LiNbOsPb (F-43m)
functional: MACE-MPA-0+D3(BJ) (machine-learned potential)
bulk modulus: 189 GPa